(100)-oriented Cr3Mo4 surface [I4/mmm], t_film = 6.0 Å by DFT-r2SCAN -> surface energy 3.37 J/m²
(001)-oriented Al2Ge2O7 surface [C2/c], t_film = 9.1 Å by DFT-r2SCAN -> surface energy 1.38 J/m²
(001)-oriented BeP2 surface [P41212], t_film = 4.2 Å by DFT-PBEsol -> surface energy 0.88 J/m²
(110)-oriented As2Mo surface [C2/m], t_film = 12.1 Å by DFT-HSE06 (remark: doubtful: it includes the strain energy of another functional's geometry) -> surface energy 1.26 J/m²